crystal, space group, case, method, remark, result
"phosphorus-doped γ-InSe, R3m, with P substituting for 6.25% of the Se atoms (1.1×10²¹ /cm³)", -, "bulk, neutral dopants in a periodic supercell, site with 3 In neighbors below the layer midplane (along z), pristine r2SCAN+rVV10 lattice constants, 3m site symmetry, SOC neglected", HSE06 on r²SCAN+rVV10 geometries, "this method missed its lab check; another form is close in energy, and other methods may prefer it", "theoretical energy gap change due to doping, between the band edges of host character -0.215 eV"
an intermediate of the gas-phase ligand exchange WH3F3 + BH3 → WH4F2 + BH2F, -, "singlet, with both the old and the new bonds", PBE0-D3(BJ)//ωB97X-D3(BJ), not checked against measurements, "H_rel (298 K, separated reactants as zero) -109.3 kJ mol⁻¹"
"(100)-oriented Si (2×1 reconstruction, starting termination of one H per dimer atom, subsequent HCl uptake of 5.1 nm⁻²)", -, "recoil ejection of Cl from the surface, kick along the outward normal to the Cl atom, which has 1 Cl-Si bond to the surface and is outermost, 1.18 nm² cell at 0 K, one trajectory after a recoil of 4.585 eV, the departing fragment being the kicked atoms with any ligands that hung on them, less any that have broken away", r²SCAN molecular dynamics, -, E⊥ of the departing fragment at 297.62 fs 0.34 eV; E⊥ of the departing fragment at 471.42 fs 0.01 eV
bare GaAs(110), -, "reaction H2O → OH* + H* (dissociative adsorption), 1.35 nm² cell", r²SCAN+rVV10, -, "ZPE shift of the forward reaction barrier, from the adsorbed state -0.19 eV; zero-point correction to ETS, with the separated reactants as the zero of energy -0.09 eV; ZPE correction to the adsorption energy of the unreacted adsorbed state 0.10 eV; zero-point vibrational contribution to the energy of reaction, with the separated reactants as the zero of energy and the product as the final state -0.03 eV"
amorphous indium gallium zinc oxide with an atomic ratio of In:Ga:Zn = 5:1:6, -, "O atom (bonded to 2 In, 1 Ga and 1 Zn; 3.28 Å from the defect) at interstitial H (charge +1; as a hydroxyl; nearest metals In at 2.5 Å, In at 2.6 Å, In at 2.7 Å, Ga at 2.7 Å and Zn at 3.0 Å)", r2SCAN, "not checked against measurements; a learned potential made the glass; without the cell's charged background, about 0.2 eV higher per unit of positive charge; with the core hole its sign may differ", "O 1s binding energy shift in the initial-state approximation, relative to the O mean in the pristine film -0.30 eV; initial-state O 1s core-level shift (CLS) from the same atom's binding energy in the pristine structure -0.38 eV"
amorphous In-Ga oxide (In:Ga = 1:1), -, "O atom (bonded to 3 In and 1 Ga; 2.69 Å from the defect) at interstitial H (charge +1; as a hydroxyl; nearest metals Ga at 2.4 Å, In at 2.6 Å, In at 2.6 Å, In at 2.7 Å and In at 2.9 Å)", LAK on r²SCAN geometries, such values missed their lab check; a learned potential made the glass, C_Q (e²qQ/h) of ¹⁷O -3.25 MHz
clean Pt(111), -, "O atom (in C5MoO5; bonded to C and Mo) of reacted Mo(CO)6 (split into C5MoO5 (on Pt) and CO (on Pt)), areal coverage of 0.94 per square nanometer", r²SCAN ΔSCF on r²SCAN+rVV10 geometries, not checked against measurements; other products may be lower, "O 1s XPS chemical shift (work function of the adsorbate-free surface added) from O bound to C in gas-phase molybdenum hexacarbonyl -3.18 eV; initial-state part of the O 1s shift (relative to O bonded to C in gaseous hexacarbonylmolybdenum, after adding the adsorbate-free surface's work function) -0.39 eV; final-state (screening) part of the O 1s shift (relative to O bonded to C in gaseous hexacarbonylmolybdenum, after adding the adsorbate-free surface's work function) -2.79 eV"
a 6-atom Pd cluster on bare TaC(100), -, "lowest form found, unreacted with the surface", r²SCAN+rVV10, this method missed its lab check; this method wrongly makes the bulk metal magnetic, energy per atom relative to the bulk metal 0.27 eV
isolated Re adatom on Rh(110), -, -, PBEsol, "the same calculation in r2SCAN+rVV10 missed its lab check on barriers; the adatom is metastable, as it's lower once it enters or rearranges the surface; it may sink or react before it hops", "hopping diffusion barrier E_hop along the lowest-barrier direction 0.558 eV; adatom migration barrier for hopping in the second most favourable direction 2.404 eV; adatom–surface atom exchange barrier, Eex 0.542 eV"
low-density amorphous structure of InGaZnO₄ at 5.24 grams per cubic centimetre, -, "O atom (bonded to 2 In and 2 Zn; 3.78 Å from the defect) at an O vacancy with one H 2.6 Å away (charge -1; as H on metal; the missing O was bonded to 2 In and 2 Zn; the metals nearest to the vacant site are In at 1.6 Å, In at 2.0 Å, Zn at 2.2 Å, Zn at 2.3 Å and Ga at 3.4 Å)", r2SCAN, "such values missed their lab check; a learned potential made the glass; metals trap two of the electrons, and in HSE06 such forms are almost never as stable as charge +1", C_Q (e²qQ/h) of ¹⁷O 1.78 MHz; asymmetry parameter η of the electric field gradient tensor 0.72
intermediate in the aqueous cleavage of the Si-O bond of Si(OH)3-OH by F⁻, -, "2 further explicit waters, etchant at 1 mol/L, associative path; at this point: adduct", B3LYP-D4/C-PCM, -, length of the Si–O bond to the leaving group 1.743 Å; d(Si–F) of the new bond 1.772 Å; angle θ between the newly formed bond and the bond to the leaving group (LG) 178 degrees
molybdenite (MoS₂), "P6₃/mmc, No. 194", "tungsten replacing molybdenum complexed with carbon replacing sulfur, 2H structure with measured lattice constants, Cs-symmetric defect in charge state 0", HSE06, -, carbon–tungsten bond distance in the defect center 2.015 Å